Simulation summary

According to r2SCAN+U, Cr2P4O13 in P21/c (at 600 K) has a lattice thermal conductivity along the a axis within a single 100 nm grain of 1.6 W/m·K, a phonon thermal conductivity in the b direction inside one 100 nm grain of 1.8 W/m·K and an intragrain lattice thermal conductivity along c for a grain size of 100 nm of 1.7 W/m·K.
According to r2SCAN+rVV10, BaLa2Se4 in No. 62 (evaluated at temperature T = 300 K) has a lattice thermal conductivity along the a axis within a single 100 nm grain of 0.91 W/m·K, a phonon thermal conductivity in the b direction inside one 100 nm grain of 1.7 W/m·K and an intragrain lattice thermal conductivity along c for a grain size of 100 nm of 0.94 W/m·K.
At the DFT-r2SCAN level, ordered Hg0.5Zn0.5S in No. 33 (evaluated at temperature T = 300 K) shows a lattice thermal conductivity along the a axis within a single 100 nm grain of 0.81 W/m·K, a phonon thermal conductivity in the b direction inside one 100 nm grain of 0.86 W/m·K and an intragrain lattice thermal conductivity along c for a grain size of 100 nm of 0.85 W/m·K.
At the r2SCAN+rVV10 level, ordered ZnTe0.5Se0.5 in No. 160 (evaluated at temperature T = 600 K) shows a lattice thermal conductivity along the a axis within a single 100 nm grain of 3.4 W/m·K, a phonon thermal conductivity in the b direction inside one 100 nm grain of 3.4 W/m·K and an intragrain lattice thermal conductivity along c for a grain size of 100 nm of 3.0 W/m·K.
According to DFT-r2SCAN, Cu2B2SeS3 in C2 (at 600 K) has a lattice thermal conductivity along the a axis within a single 100 nm grain of 2.6 W/m·K, a phonon thermal conductivity in the b direction inside one 100 nm grain of 2.3 W/m·K and an intragrain lattice thermal conductivity along c for a grain size of 100 nm of 2.5 W/m·K.
At the DFT-r2SCAN level, LiCrSnS4 in No. 74 (evaluated at temperature T = 300 K) shows a lattice thermal conductivity along the a axis within a single 100 nm grain of 5.5 W/m·K, a phonon thermal conductivity in the b direction inside one 100 nm grain of 5.2 W/m·K and an intragrain lattice thermal conductivity along c for a grain size of 100 nm of 4.3 W/m·K.
According to DFT-r2SCAN, CsLuW2O8 in P2/c (at 300 K) has a lattice thermal conductivity along the a axis within a single 100 nm grain of 0.57 W/m·K, a phonon thermal conductivity in the b direction inside one 100 nm grain of 1.6 W/m·K and an intragrain lattice thermal conductivity along c for a grain size of 100 nm of 2.8 W/m·K.
At the DFT-r2SCAN level, ordered Mg0.5Cd0.5S in No. 33 (evaluated at temperature T = 300 K) shows a lattice thermal conductivity along the a axis within a single 100 nm grain of 2.6 W/m·K, a phonon thermal conductivity in the b direction inside one 100 nm grain of 2.8 W/m·K and an intragrain lattice thermal conductivity along c for a grain size of 100 nm of 2.9 W/m·K.